DFT results

Calculations on A15 Ta$_{3}$Sn with DFT-r2SCAN yield a magnetic moment per atom of 0.00 Bohr magnetons per atom.